Calculations on ordered Sr0.2Ca0.8O (C2/m) with full matrix elements in PBEsol, on HSE06's bands yield an electron mobility from full matrix elements of 78 cm²/(V s).
With full matrix elements in PBEsol, on HSE06's bands, we obtain for K2AgP (Cmcm) an electron mobility from full matrix elements of 69 cm²/(V s).
Calculations on rhombohedral BiAlO3 with full matrix elements in PBEsol, on HSE06's bands yield an electron mobility from full matrix elements of 65 cm²/(V s).
With full matrix elements in PBEsol, on HSE06's bands, we obtain for Na3AlAs2 (sodium aluminum arsenide) (Ibam) an electron mobility from full matrix elements of 310 cm²/(V s).
With full matrix elements in PBEsol, on HSE06's bands, we obtain for CdTe (cadmium telluride) (carriers: both) an electron mobility from full matrix elements of 1700 cm²/(V s) and a hole mobility from full matrix elements of 97 cm²/(V s).
Calculations on 2H-WS2 with full matrix elements in PBEsol, on HSE06's bands yield an electron mobility from full matrix elements of 230 cm²/(V s).
Calculations on LiBaP (lithium barium phosphide) (P-6m2) with full matrix elements in PBEsol, on HSE06's bands yield an electron mobility from full matrix elements of 130 cm²/(V s).
Calculations on TlErS2 (thallium erbium sulfide) (R-3m) with full matrix elements in PBEsol, on HSE06's bands yield an electron mobility from full matrix elements of 17 cm²/(V s).
Calculations on Cd4OS3 (P-43m) with full matrix elements in PBEsol, on HSE06's bands yield an electron mobility from full matrix elements of 660 cm²/(V s) and a hole mobility from full matrix elements of 24 cm²/(V s).
Calculations on RbMg4As2P (P4/mmm) with full matrix elements in PBEsol, on HSE06's bands yield an electron mobility from full matrix elements of 87 cm²/(V s) and a hole mobility from full matrix elements of 17 cm²/(V s).
With full matrix elements in PBEsol, on HSE06's bands, we obtain for Ga2SiTe (I-42d) an electron mobility from full matrix elements of 250 cm²/(V s).
With full matrix elements in PBEsol, on HSE06's bands, we obtain for AgZn2InTe4 (I-42m) an electron mobility from full matrix elements of 2200 cm²/(V s).
Calculations on NaZnP (sodium zinc phosphide) (P4/nmm) with full matrix elements in PBEsol, on HSE06's bands yield an electron mobility from full matrix elements of 150 cm²/(V s).
With full matrix elements in PBEsol, on HSE06's bands, we obtain for CuZn2AlTe4 (copper zinc aluminum telluride) (I-42m) an electron mobility from full matrix elements of 1300 cm²/(V s).
Calculations on LiMg2InTe4 (lithium magnesium indium telluride) (I-42m) with full matrix elements in PBEsol, on HSE06's bands yield an electron mobility from full matrix elements of 110 cm²/(V s).